{"formula": "CaO4SrV", "sg": "No. 107", "case": "sheared by +6.75% between the [001] and [110] axes", "xc": "PBE", "net magnetization [μB/atom]": 0.12}
{"formula": "MoSSe3V", "sg": "No. 156", "xc": "r²SCAN+rVV10", "net magnetization [μB/atom]": 0.15}
{"formula": "Ag3EuHg2", "sg": "No. 65", "xc": "LDA (VWN)", "net magnetization [μB/atom]": 1.18}
{"formula": "NaVTiO4", "sg": "Pnma", "xc": "PBE+U", "net magnetization [μB/atom]": 0.29}
{"formula": "Fe2Mn2Ni5Pt", "sg": "No. 99", "case": "+1% uniaxial strain parallel to [001]", "xc": "PBE", "net magnetization [μB/atom]": 1.58}
{"formula": "Fe2NiPt", "sg": "No. 47", "case": "-0.8% (010) biaxial strain", "xc": "LAK", "net magnetization [μB/atom]": 1.75}
{"formula": "Br2Fe", "case": "isolated sheet, cell parameters taken from FeCl2", "xc": "HSE06", "net magnetization [μB/atom]": 1.33}
{"formula": "Co7Fe2Ni", "sg": "No. 156", "case": "+4.5% (0001) biaxial strain", "xc": "PBE", "net magnetization [μB/atom]": 1.74}
{"formula": "Co2PdPt", "sg": "No. 11", "xc": "WC", "net magnetization [μB/atom]": 1.07}
{"formula": "AuIr", "sg": "No. 221", "xc": "BLYP", "net magnetization [μB/atom]": 0.00}
{"formula": "CrMo2O8Rb", "sg": "No. 147", "xc": "r²SCAN", "net magnetization [μB/atom]": 0.25}
{"formula": "VFe2Sn", "sg": "Ama2", "xc": "PBE", "net magnetization [μB/atom]": 0.96}